First-principles data

a-SiO2 with an OH site density of 4.1 sites/nm², reaction [C5H15N2Si]* + Ru(tmm)(CO)3 → [C5H15N2Si]Ru(tmm)(CO)2* + CO (Ru(tmm)(CO)3 = tricarbonyl(trimethylenemethane)ruthenium) at a full inhibitor layer of tris(dimethylamino)(methyl)silane (bound by SiMe(NMe2)3 + H* → SiC5H15N2* + C2H7N; 1.4 per nm²), 1.45 nm² supercell, gas pressure 10 Pa
functional: transition-state theory on rev-vdW-DF2//r2SCAN+rVV10
remark: not checked against measurements; an unconfirmed saddle; one patch of a glass that a learned potential made; the slab has a lower form; with estimated vibrations
log10(net TOF / s⁻¹) at 150 °C, without competing reactions: -19.6
log10(net TOF / s⁻¹) at 250 °C, without competing reactions: -16.2
log10(net TOF / s⁻¹) at 350 °C, without competing reactions: -13.8

bare (0001) face of ruthenium, reaction HfCl4 → HfCl3* + Cl* at a full inhibitor layer of CF3COOH (bound by CF3COOH → C2O2F3* + ½ H2; 6.3 per nm²), less one molecule per cell,, 1.57 nm² supercell, gas pressure 10 Pa
functional: transition-state theory on rev-vdW-DF2//r2SCAN+rVV10
remark: not checked against measurements; from a constrained structure, not a true saddle; includes a rearrangement of the surface; the inhibitors move aside, over an unknown barrier; the top may be a constrained point on the way into the layer; with estimated vibrations
log10(net TOF / s⁻¹) at 150 °C, without competing reactions: -11.3
log10(net TOF / s⁻¹) at 250 °C, without competing reactions: -9.1
log10(net TOF / s⁻¹) at 350 °C, without competing reactions: -7.6

bare (110) face of tungsten, reaction MoO2Cl2 → MoOCl2* + O* at a full inhibitor layer of pyridine (bound by pyridine → C5H4N* + ½ H2; 4.7 per nm²), 1.48 nm² supercell, gas pressure 10 Pa
functional: transition-state theory on r2SCAN+rVV10
remark: not checked against measurements; from a constrained structure, not a true saddle; the adsorbed precursor is ionized, so this holds only at about one per cell; the inhibitors move aside, over an unknown barrier; the product can fall back, so it assumes a further step that takes 1 s; the rate leaves out the wait in a deeper state, so may be far too fast; the top may be a constrained point on the way into the layer; with estimated vibrations
log10(net TOF / s⁻¹) at 250 °C, without competing reactions: 4.2
log10(net TOF / s⁻¹) at 400 °C, without competing reactions: 1.7
log10(net TOF / s⁻¹) at 550 °C, without competing reactions: -1.2

bare (111) face of copper, reaction Hf(NMe2)4 → Hf(NMe2)3* + NMe2* (Hf(NMe2)4 = tetrakis(dimethylamido)hafnium) at a full inhibitor layer of hexafluoroacetylacetone (enol) (bound by Hhfac → C5HO2F6* + ½ H2; 2.7 per nm²), 1.48 nm² supercell, gas pressure 10 Pa
functional: transition-state theory on r2SCAN+rVV10
remark: not checked against measurements; from a constrained structure, not a true saddle; the inhibitors move aside, over an unknown barrier; the product can fall back, so it assumes a further step that takes 1 s; with estimated vibrations
log10(net TOF / s⁻¹) at 150 °C, without competing reactions: -29.7
log10(net TOF / s⁻¹) at 250 °C, without competing reactions: -27.5
log10(net TOF / s⁻¹) at 350 °C, without competing reactions: -26.1

NH2/NH-terminated amorphous Si3N4 (4.3 NH2/nm², 4.3 NH/nm²), reaction [C2H3O2]* + Ru(acac)3 → acac* + [C2H3O2]Ru(acac)2 (Ru(acac)3 = tris(acetylacetonato)ruthenium) at a full inhibitor layer of acetic acid (bound by AcOH + NH2* → C2H3O2* + NH3; 4.3 per nm²), 1.16 nm² supercell, gas pressure 10 Pa
functional: transition-state theory on rev-vdW-DF2//r2SCAN+rVV10
remark: not checked against measurements; crowded by its periodic images; from a constrained structure, not a true saddle; its edge-sharing tetrahedra may be unusually reactive; one patch of a glass that a learned potential made; the final products' energy is unknown; the slab has a lower form; with estimated vibrations
log10(net TOF / s⁻¹) at 150 °C, without competing reactions: -44.8
log10(net TOF / s⁻¹) at 250 °C, without competing reactions: -36.9
log10(net TOF / s⁻¹) at 350 °C, without competing reactions: -31.6

amorphous Al2O3 with 7.2 OH per nm², reaction O-H* + MoO2Cl2 → O-MoO2Cl* + HCl at a full inhibitor layer of 1,2-ethanedithiol (bound by ethanedithiol + OH* → C2H5S2* + H2O; 2.7 per nm²), less one molecule per cell,, 1.11 nm² cell, gas at 10 Pa
functional: transition-state theory on ωB97M-V//r2SCAN+rVV10
remark: not checked against measurements; one patch of a glass that a learned potential made; the slab has a lower form; with estimated vibrations
log10(net TOF / s⁻¹) at 250 °C, without competing reactions: 0.9
log10(net TOF / s⁻¹) at 400 °C, without competing reactions: 0.3
log10(net TOF / s⁻¹) at 550 °C, without competing reactions: 0.0

a-HfO2 with an OH site density of 6.7 sites/nm², reaction C3H9OSi* + H* → C3H10OSi at a full inhibitor layer of (dimethylamino)trimethylsilane (bound by SiMe3(NMe2) + H* → SiC3H9* + C2H7N; 2.5 per nm²), simulation cell cross-section 1.19 nm²
functional: transition-state theory on HSE06-D3(BJ)//r2SCAN+rVV10
remark: r2SCAN+rVV10 missed its lab check on layers' densities and losses; one patch of a glass that a learned potential made
log10(net TOF / s⁻¹) at 150 °C, without competing reactions: -8.2
log10(net TOF / s⁻¹) at 250 °C, without competing reactions: -3.1
log10(net TOF / s⁻¹) at 350 °C, without competing reactions: 0.3
log10(net TOF / s⁻¹) at 450 °C, without competing reactions: 2.7

Cu2O(100) with 5.6 bridging OH per nm² (a model of copper's native oxide), reaction [C4H9S]* + MoCl5 → Cl* + [C4H9S]MoCl4 at a full inhibitor layer of butanethiol (bound by BuSH + OH* → C4H9S* + H2O; 5.6 per nm²), 1.43 nm² cell, gas at 10 Pa
functional: transition-state theory on optB88-vdW//r2SCAN+rVV10
remark: not checked against measurements; a higher saddle may lie on the way; a surface atom is drawn up, over an unknown barrier; from a constrained structure, not a true saddle; includes a rearrangement of the surface; other bonds change too; the adsorbed precursor is ionized, so this holds only at about one per cell; the top may be a constrained point on the way into the layer; with estimated vibrations
log10(net TOF / s⁻¹) at 250 °C, without competing reactions: -21.2
log10(net TOF / s⁻¹) at 400 °C, without competing reactions: -16.4
log10(net TOF / s⁻¹) at 550 °C, without competing reactions: -13.4

hydroxylated ZrO2(-111) in the monoclinic phase, with 4.5 bridging OH/nm², reaction O-H* + Hf(NMe2)4 → O-Hf(NMe2)3* + HNMe2 (Hf(NMe2)4 = tetrakis(dimethylamido)hafnium) at a full inhibitor layer of (dimethylamino)trimethylsilane (bound by SiMe3(NMe2) + H* → SiC3H9* + C2H7N; 3.0 per nm²), 1.33 nm² supercell, gas pressure 10 Pa
functional: transition-state theory on HSE06-D3(BJ)//r2SCAN+rVV10
remark: not checked against measurements; from a constrained structure, not a true saddle; the final products' energy is unknown; with estimated vibrations
log10(net TOF / s⁻¹) at 150 °C, without competing reactions: -45.6
log10(net TOF / s⁻¹) at 250 °C, without competing reactions: -38.5
log10(net TOF / s⁻¹) at 350 °C, without competing reactions: -33.6

Si(100)-(2×1):Cl with one Cl per dimer atom, reaction Ge2H6 → GeH2(GeH3)* + H* (opening one of the surface's Si-Si bonds), 1.18 nm² supercell, gas pressure 10 Pa
functional: transition-state theory on HSE06-D3(BJ)//r2SCAN+rVV10
remark: r2SCAN+rVV10 missed its lab check on sticking probabilities; a lower path may exist; the product can fall back, so it assumes a further step that takes 1 s; with estimated vibrations
log10(net TOF / s⁻¹) at 150 °C, without competing reactions: -21.6
log10(net TOF / s⁻¹) at 250 °C, without competing reactions: -17.6
log10(net TOF / s⁻¹) at 350 °C, without competing reactions: -16.5
log10(net TOF / s⁻¹) at 450 °C, without competing reactions: -16.0

a-TiO2 with an OH site density of 4.1 sites/nm², reaction O-H* + Ru(tmm)(CO)3 → O-Ru(CO)3(tmm·H)* (Ru(tmm)(CO)3 = tricarbonyl(trimethylenemethane)ruthenium) at a full inhibitor layer of (dimethylamino)trimethylsilane (bound by SiMe3(NMe2) + H* → SiC3H9* + C2H7N; 3.4 per nm²), less one molecule per cell,, 1.46 nm² supercell, gas pressure 10 Pa
functional: transition-state theory on HSE06-D3(BJ)//r2SCAN+rVV10
remark: not checked against measurements; one patch of a glass that a learned potential made; the product can fall back, so it assumes a further step that takes 1 s; with estimated vibrations
log10(net TOF / s⁻¹) at 150 °C, without competing reactions: -5.6
log10(net TOF / s⁻¹) at 250 °C, without competing reactions: -7.2
log10(net TOF / s⁻¹) at 350 °C, without competing reactions: -8.3

clean TiN(100), reaction C6H6 → C6H5* + H* (by C-H scission, on the surface's metal atoms), 1.16 nm² supercell, gas pressure 10 Pa
functional: transition-state theory on rev-vdW-DF2//r2SCAN+rVV10
remark: this method missed its lab check on sticking probabilities; assumes that the H is carried off; its electronic state is in doubt
log10(net TOF / s⁻¹) at 150 °C, without competing reactions: -12.1
log10(net TOF / s⁻¹) at 250 °C, without competing reactions: -9.4
log10(net TOF / s⁻¹) at 350 °C, without competing reactions: -7.6
log10(net TOF / s⁻¹) at 450 °C, without competing reactions: -6.2

bare (110) face of molybdenum, reaction Mo(NtBu)2(NMe2)2 → Mo(NtBu)(NMe2)2* + NtBu* (Mo(NtBu)2(NMe2)2 = bis(tert-butylimido)bis(dimethylamido)molybdenum) at a full inhibitor layer of butanethiol (bound by BuSH → C4H9S* + ½ H2; 5.9 per nm²), 1.54 nm² supercell, gas pressure 10 Pa
functional: transition-state theory on rev-vdW-DF2//r2SCAN+rVV10
remark: not checked against measurements; a surface atom is drawn up, over an unknown barrier; from a constrained structure, not a true saddle; the final products' energy is unknown; the top may be a constrained point on the way into the layer; with estimated vibrations
log10(net TOF / s⁻¹) at 150 °C, without competing reactions: -104.4
log10(net TOF / s⁻¹) at 250 °C, without competing reactions: -85.7
log10(net TOF / s⁻¹) at 350 °C, without competing reactions: -72.9

a-Ta2O5 with an OH site density of 4.7 sites/nm², reaction Mo(CO)6 → Mo(CO)5* + CO, 1.27 nm² supercell, gas pressure 10 Pa
functional: transition-state theory on HSE06-D3(BJ)//r2SCAN+rVV10
remark: r2SCAN+rVV10 missed its lab check on sticking probabilities; one patch of a glass that a learned potential made; the slab has a lower form
log10(net TOF / s⁻¹) at 150 °C, without competing reactions: -4.6
log10(net TOF / s⁻¹) at 250 °C, without competing reactions: -3.8
log10(net TOF / s⁻¹) at 350 °C, without competing reactions: -3.2
log10(net TOF / s⁻¹) at 450 °C, without competing reactions: -2.8

native oxide of molybdenum, modeled as amorphous MoO3 with 4.1 OH per nm², reaction O-H* + HfCp2Cl2 → O-Hf(C5H5)Cl2* + CpH (HfCp2Cl2 = dichlorobis(cyclopentadienyl)hafnium), 1.46 nm² supercell, gas pressure 10 Pa
functional: transition-state theory on rev-vdW-DF2//r2SCAN+rVV10
remark: this method missed its lab check on sticking probabilities; an upper limit; from a constrained structure, not a true saddle; includes a surface proton's move; one patch of a glass that a learned potential made; with estimated vibrations
log10(net TOF / s⁻¹) at 150 °C, without competing reactions: -4.3
log10(net TOF / s⁻¹) at 250 °C, without competing reactions: -3.7
log10(net TOF / s⁻¹) at 350 °C, without competing reactions: -3.4
log10(net TOF / s⁻¹) at 450 °C, without competing reactions: -3.1

bare (0001) face of cobalt, reaction Ru(C6H6)(chd) → Ru(chd)* + C6H6* (Ru(C6H6)(chd) = (benzene)(1,3-cyclohexadiene)ruthenium), 0.84 nm² supercell, gas pressure 10 Pa
functional: transition-state theory on r2SCAN+rVV10
remark: this method missed its lab check on sticking probabilities; a higher saddle may lie on the way; crowded by its periodic images; the adsorbed molecule has a nearly broken bond; the product can fall back, so it assumes a further step that takes 1 s; the saddle may be that of another motion
log10(net TOF / s⁻¹) at 150 °C, without competing reactions: 2.7
log10(net TOF / s⁻¹) at 250 °C, without competing reactions: 2.7
log10(net TOF / s⁻¹) at 350 °C, without competing reactions: 2.3
log10(net TOF / s⁻¹) at 450 °C, without competing reactions: 2.0